Simulation summary

Q: What does GGA-PBE give for a Bi-on-Si substitution (BiSi) in Cu2HgSiSe4 in I-4, tetragonal (1 of 4 replaced)?
A: The lattice constant a is 5.782 Å, the lattice constant c is 11.63 Å, the mean distance from the doped site to its 4 nearest neighbours is 2.770 Å and the change in volume per atom is 3.577 %.

Task: estimate the r²SCAN result for Ag5CuSn2 in Pm, monoclinic.
Answer: lattice constant a 5.068 Å, lattice constant b 4.727 Å, lattice constant c 6.036 Å and β of the conventional cell 90.19 °